Calculated properties

Within HSE06, an O vacancy near the interface of amorphous SiO2 on β-Ga2O3(-201) (1.3 Å into the amorphous SiO2 from interface 2, at a site bonded to 2 Si) (remark: one site in one model; a metastable level; this method missed its lab check) is found to have a (+2/+1) trap energy level above the β-Ga<sub>2</sub>O<sub>3</sub> valence band (E<sub>T</sub> − E<sub>V</sub>) of 3.77 eV, a transition level below conduction band of β-Ga2O3 (+2/+1) of 0.42 eV, a trap energy E<sub>T</sub> − E<sub>V</sub> for the +2/+1 transition, with respect to the a-SiO<sub>2</sub> valence band of 4.17 eV, an E<sub>C</sub> − E<sub>t</sub> (+2/+1, a-SiO<sub>2</sub>) of 3.31 eV, a (+1/0) trap energy level above the β-Ga<sub>2</sub>O<sub>3</sub> valence band (E<sub>T</sub> − E<sub>V</sub>) of 2.84 eV and a transition level below conduction band of β-Ga2O3 (+1/0) of 1.35 eV.